Within HSE06-D3(BJ) on r2SCAN+rVV10 geometries, a bilayer of BiTeCl (Cl-Bi-Te from the bottom) on BiTeCl (Te-Bi-Cl from the bottom) sliding from AbC AcB to AbC BaC stacking (sites lettered from the bottom, anions in capitals) (remark: not checked against measurements) is found to have a change in the electrostatic potential rise from the vacuum below to the vacuum above of 123.3 mV and a switchable out-of-plane polarization P_2D (half the absolute change in dipole per area) of 0.546 pC/m.

a bilayer of HfSSe (S-Hf-Se from the bottom) on GaSe sliding from AbbA BaC to AbbA CbA stacking (sites lettered from the bottom, anions in capitals, strained to a common lattice) was studied in HSE06-D3(BJ) on r2SCAN+rVV10 geometries (remark: not checked against measurements), where its change in the electrostatic potential rise from the vacuum below to the vacuum above equals 24.0 mV and its switchable out-of-plane polarization P_2D (half the absolute change in dipole per area) equals 0.106 pC/m.

a bilayer of HfSSe (S-Hf-Se from the bottom) on SnS2 sliding from AbC AbC to AbC BcA stacking (sites lettered from the bottom, anions in capitals, strained to a common lattice) was studied in HSE06-D3(BJ) on r2SCAN+rVV10 geometries (remark: not checked against measurements), where its change in the electrostatic potential rise from the vacuum below to the vacuum above equals 6.7 mV and its switchable out-of-plane polarization P_2D (half the absolute change in dipole per area) equals 0.029 pC/m.

Within HSE06-D3(BJ) on r2SCAN+rVV10 geometries, MoSSe bilayer sliding from AbA BcB to AbA CaC stacking, lower layer S-Mo-Se and upper layer Se-Mo-S from the bottom (under a vertical pressure of 4 GPa, sites lettered from the bottom, anions in capitals) (remark: not checked against measurements) is found to have a change in the electrostatic potential rise from the vacuum below to the vacuum above of 152.7 mV and a switchable out-of-plane polarization P_2D (half the absolute change in dipole per area) of 0.676 pC/m.

Within optB86b-vdW, a bilayer of GaSe-type Ga2SeTe (Te-Ga-Ga-Se from the bottom) on ZrSe2 sliding from AbC AccA to AbC BaaB stacking (sites lettered from the bottom, anions in capitals, strained to a common lattice) (remark: not checked against measurements; rough, as the gap is nearly or fully closed) is found to have a change in the electrostatic potential rise from the vacuum below to the vacuum above of -22.1 mV and a switchable out-of-plane polarization P_2D (half the absolute change in dipole per area) of 0.098 pC/m.

a bilayer of GaSe-type Ga2SSe (S-Ga-Ga-Se from the bottom) on GaSe sliding from AbbA BccB to AbbA CaaC stacking (sites lettered from the bottom, anions in capitals, strained to a common lattice) was studied in HSE06-D3(BJ) on r2SCAN+rVV10 geometries (remark: not checked against measurements), where its change in the electrostatic potential rise from the vacuum below to the vacuum above equals 12.5 mV and its switchable out-of-plane polarization P_2D (half the absolute change in dipole per area) equals 0.055 pC/m.

Within rev-vdW-DF2, a bilayer of GaSe-type Ga2SeTe (Se-Ga-Ga-Te from the bottom) on SnSe2 sliding from AbC AbbA to AbC BccB stacking (sites lettered from the bottom, anions in capitals, strained to a common lattice) (remark: not checked against measurements; rough, as the gap is nearly or fully closed) is found to have a change in the electrostatic potential rise from the vacuum below to the vacuum above of 36.5 mV and a switchable out-of-plane polarization P_2D (half the absolute change in dipole per area) of 0.162 pC/m.

Within HSE06-D3(BJ) on r2SCAN+rVV10 geometries, a bilayer of GaSe-type GaInS2 (S-In-Ga-S from the bottom) on GaSe sliding from AbbA BccB to AbbA CaaC stacking (sites lettered from the bottom, anions in capitals, strained to a common lattice) (remark: not checked against measurements) is found to have a change in the electrostatic potential rise from the vacuum below to the vacuum above of 8.3 mV and a switchable out-of-plane polarization P_2D (half the absolute change in dipole per area) of 0.037 pC/m.